First-principles data

RPBE//rev-vdW-DF2 run on CHCC adsorbed on Cu(111) (remark: the same calculation in rev-vdW-DF2 missed its lab check) finished: formation energy (against CH4(g) and H2(g)) = 6.96 eV
DD-PBE0 run on nitrogen incorporated in place of oxygen in an amorphous In-Zn-O network (In-to-Zn ratio of 1 to 1), O site coordinated by two Zn (1.95, 2.08 Å) and two In (2.07, 2.14 Å) in the pristine host, Fermi level at CBM, relative to ½N2 and ½O2 (remark: a learned potential made the glass; not checked against measurements, and a related check on crystals missed; a single hole may be bound too weakly; one site in one model) finished: formation energy (charge 0) = 4.94 eV